| formula | theory | remark | n-type SBH [eV] | p-type SBH [eV] |
|---|---|---|---|---|
| hexagonal SrAg5(0001) on a hexagonal WS2(0001) substrate | r²SCAN+rVV10 with HSE06 band edges | this method failed a lab check: a barrier's change between two metals on one substrate | 0.361 | 1.14 |
| hexagonal La(0001) on a cubic BaS(100) substrate | r²SCAN+rVV10 with HSE06 band edges | this method failed a lab check: a barrier's change between two metals on one substrate | 0.227 | 2.84 |